Calculated properties

With r2SCAN meta-GGA, we obtain for a neutral Sn vacancy in SnGePbSi5 (Cm) (32-atom cell) an average displacement of first-nearest-neighbor atoms away from the defect site of -0.481 angstrom and a maximum displacement of a host atom from its unrelaxed position of 1.441 angstrom. Calculations on a neutral vacant magnesium site (site 1 of 2) in monoclinic Zn4Mg2S5Se (Cm, no. 8) (36-atom cell) with r2SCAN meta-GGA yield an average displacement of first-nearest-neighbor atoms away from the defect site of -0.058 angstrom and a maximum displacement of a host atom from its unrelaxed position of 0.095 angstrom. With HSE06 hybrid DFT, we obtain for a neutral vacant silicon site (site 1 of 2) in tetragonal ScSi2TaO8 (I-4, no. 82) (48-atom cell) an average displacement of first-nearest-neighbor atoms away from the defect site of 0.183 angstrom and a maximum displacement of a host atom from its unrelaxed position of 0.186 angstrom. Calculations on a neutral vacant gold site (site 3 of 3) in tetragonal Zn3Au4MgBa2 (P-4m2, no. 115) (30-atom cell) with r2SCAN meta-GGA yield an average displacement of first-nearest-neighbor atoms away from the defect site of 0.060 angstrom and a maximum displacement of a host atom from its unrelaxed position of 0.234 angstrom. Calculations on a neutral vacant manganese site (site 2 of 2) in trigonal Mn3Si2Te6 (manganese silicon telluride) (P-31c, no. 163) (44-atom cell) with r2SCAN meta-GGA (remark: not the ground state) yield an average displacement of first-nearest-neighbor atoms away from the defect site of 0.111 angstrom and a maximum displacement of a host atom from its unrelaxed position of 0.431 angstrom. Calculations on a neutral W vacancy (next to 2 Ge and 8 Si) in W2GeSi3 (P21/m) (24-atom cell) with r2SCAN meta-GGA yield an average displacement of first-nearest-neighbor atoms away from the defect site of -0.050 angstrom and a maximum displacement of a host atom from its unrelaxed position of 0.129 angstrom. With r2SCAN meta-GGA, we obtain for a neutral vacant nickel site (site 1 of 4) in monoclinic Ni8HfMg3 (Cm, no. 8) (36-atom cell) an average displacement of first-nearest-neighbor atoms away from the defect site of -0.067 angstrom and a maximum displacement of a host atom from its unrelaxed position of 0.086 angstrom. Calculations on a neutral Zr-on-Rh antisite (site 4 of 5) in ScZr3Rh12 (P4/mmm) (32-atom cell) with r2SCAN meta-GGA yield an average displacement of first-nearest-neighbor atoms away from the defect site of 0.072 angstrom and a maximum displacement of a host atom from its unrelaxed position of 0.274 angstrom.